Simulation summary

- DyNi2Ge2 (space group I4/mmm): DFT (r2SCAN) V/N 15.8 Å³ per atom
- rhombohedral NaLaSe₂ (sodium lanthanum selenide) (space group R3̄m, rhombohedral): r²SCAN+rVV10 V/N 28.0 Å³ per atom
- tetragonal BaRh₂B₂H (space group I4mm, tetragonal): DFT (r2SCAN) V/N 14.4 Å³ per atom
- cubic intermetallic Ir₂ZrGa (space group Fm3̄m, cubic): DFT (r2SCAN) V/N 16.0 Å³ per atom
- tetragonal intermetallic Li₂Ti₄Os₂Rh₃ (space group I4/mmm, tetragonal): r²SCAN+rVV10 V/N 14.4 Å³ per atom
- tetragonal LaNiAsO (space group P4/nmm, tetragonal): DFT-PBE V/N 17.7 Å³ per atom
- cubic intermetallic PtPbBi (space group P2₁3, cubic): r²SCAN+rVV10 V/N 25.5 Å³ per atom
- orthorhombic MgH₂F₄ (space group Fdd2, orthorhombic): r²SCAN+rVV10 V/N 9.4 Å³ per atom